Simulation summary

tetragonal In12Bi3Sb in P4/mmm, No. 123 by r2SCAN+rVV10 → ε2^inter(3 eV) 11, ε2^inter(5 eV) 1.9
tetragonal YMgSb in I4/mmm, No. 139 by r2SCAN+rVV10 → ε2^inter(3 eV) 13, ε2^inter(5 eV) 12
Sc3Al5 in Cmcm by r2SCAN → ε2^inter(3 eV) 12, ε2^inter(5 eV) 12
MgZn2-type TmRu2 by r2SCAN → ε2^inter(0.5 eV) 67, ε2^inter(0.75 eV) 63, ε2^inter(1 eV) 49, ε2^inter(1.25 eV) 43, ε2^inter(1.5 eV) 43, ε2^inter(2 eV) 35
BaLa5S6 in C2/m by r2SCAN+rVV10 → ε2^inter(3 eV) 1.4, ε2^inter(5 eV) 3.6
rhombohedral KTl3(CO3)4 in R32, No. 155 by r2SCAN → ε2^inter(3 eV) 1.5, ε2^inter(5 eV) 0.98
rhombohedral Y8GaP3Se4 in R-3m, No. 166 by r2SCAN → ε2^inter(3 eV) 7.7, ε2^inter(5 eV) 7.1
cubic La6ScSe8 in Fm-3m, No. 225 by r2SCAN+rVV10 → ε2^inter(3 eV) 1.1, ε2^inter(5 eV) 6.5
cubic Ag7Te in Fm-3m, No. 225 by r2SCAN → ε2^inter(3 eV) 7.0, ε2^inter(5 eV) 3.6
orthorhombic Ca2Zn2Si3 in Cmcm, No. 63 by r2SCAN → ε2^inter(0.5 eV) 37, ε2^inter(0.75 eV) 20, ε2^inter(1 eV) 16, ε2^inter(1.25 eV) 17, ε2^inter(1.5 eV) 18, ε2^inter(2 eV) 17
tetragonal CaMg9Zn2 in I4_1/amd, No. 141 by r2SCAN → ε2^inter(3 eV) 5.1, ε2^inter(5 eV) 1.3
monoclinic Ca3Rh3Ge8 in C2/m, No. 12 by r2SCAN → ε2^inter(3 eV) 14, ε2^inter(5 eV) 9.0
monoclinic Y6InSe3S2 in C2/m, No. 12 by r2SCAN → ε2^inter(0.5 eV) 48, ε2^inter(0.75 eV) 28, ε2^inter(1 eV) 15, ε2^inter(1.25 eV) 15, ε2^inter(1.5 eV) 12, ε2^inter(2 eV) 7.3
Sc4Zn2InGa in R-3m by r2SCAN → ε2^inter(0.5 eV) 26, ε2^inter(0.75 eV) 13, ε2^inter(1 eV) 13, ε2^inter(1.25 eV) 31, ε2^inter(1.5 eV) 27, ε2^inter(2 eV) 22
Ho2Ni2In in Cmmm by r2SCAN → ε2^inter(0.5 eV) 66, ε2^inter(0.75 eV) 46, ε2^inter(1 eV) 28, ε2^inter(1.25 eV) 23, ε2^inter(1.5 eV) 23, ε2^inter(2 eV) 15
Fe2NiPt3 in Cmmm by r2SCAN → ε2^inter(3 eV) 17, ε2^inter(5 eV) 6.3